Simulation summary

Within r2SCAN, Mg on Ga's site next to a vacancy of N in wurtzite GaN (P63mc) (in its lowest form at each charge) (remark: not checked against measurements) is found to have a lowest eigenvalue of the elastic dipole tensor in charge state +2, with the Fermi level at the VBM (positive for lattice expansion) of 10.0 eV, an elastic dipole tensor, middle principal component, q = +2, E_F at VBM, positive if the defect expands the lattice of 16.6 eV and an elastic dipole tensor, max. principal value (q = +2, E_F at VBM, > 0 for expansion) of 18.7 eV.

Within r2SCAN+rVV10, polar orthorhombic (Pca21) HfO2 with Ti on 6.25% of the cation sites (clamped to the polar phase's (111) plane at +1% biaxial strain, in its own lowest orientation, one quasi-random Hf30Ti2O64 cell) is found to have a Ti effective coordination number of 5.7, a mean Ti bond length of 2.006 Å, a Hf effective coordination number of 6.7, a mean Hf bond length of 2.133 Å, an O effective coordination number of 3.4 and a mean O bond length of 2.123 Å.